* carbon in No. 227, substitutional Rh, defect charge of +1: hybrid DFT (HSE06) (remark: from a small supercell, whose images affect the defect strongly) Rh self-force constant (same in all directions) 45.6 eV/Å²
* wurtzite GaN in P63mc, Rh on Ga's site, charge +2: DFT (r2SCAN) on-site force constant of Rh along the softest direction 18.3 eV/Å², intermediate principal value of the onsite force-constant tensor Φii of the rhodium atom 20.7 eV/Å², largest eigenvalue of the on-site force-constant matrix of Rh 20.7 eV/Å²
* 3C-SiC in F-43m, Rh on Si's site, charge +1: DFT-PBEsol (remark: from a small supercell, whose images affect the defect strongly) Rh self-force constant (same in all directions) 19.4 eV/Å²
* germanium, substitutional Rh, defect charge of -1: DFT-PBEsol (remark: rough, as its electronic state depends on the k-points; the host's gap nearly or wholly closes in this functional; the force constants are rough; sensitive to a small gap between the defect's levels) on-site force constant of Rh along the softest direction 13.1 eV/Å², intermediate principal value of the onsite force-constant tensor Φii of the rhodium atom 13.3 eV/Å², largest eigenvalue of the on-site force-constant matrix of Rh 19.0 eV/Å²